First-principles data

formula & symmetry & method & magnetic moment [μB per atom] \\
\hline
2H-barium cobaltite & - & PBE & 0.2 \\
hexagonal La2Cu3Si & P6/mmm, hexagonal & r2SCAN & 0.0 \\
orthorhombic RbCoO2 & C222, orthorhombic & r2SCAN+U & 0.2 \\
hexagonal CsYI3 & P63/mmc, hexagonal & r2SCAN+rVV10 & 0.0 \\
tetragonal RbRh2As2 & I4/mmm, tetragonal & r2SCAN+rVV10 & 0.0 \\
hexagonal Zr2Cr3B14 & P-6m2, hexagonal & r2SCAN & 0.0 \\
triclinic Si3B3O9(BO3) & P1, triclinic & PBE & 0.0 \\
rhombohedral CaTiO3 (calcium titanium oxide) & R3c, rhombohedral & r2SCAN+U & 0.0 \\
monoclinic VCl2·2H2O & C2/m, monoclinic & r2SCAN+rVV10 & 0.0 \\
tetragonal ZnI2 (zinc diiodide) & I-42d, tetragonal & r2SCAN+rVV10 & 0.0 \\
triclinic Ni2SnSb3As2 & P-1, triclinic & r2SCAN & 0.0 \\
orthorhombic WMn2B4 & Immm, orthorhombic & PBE & 0.5 \\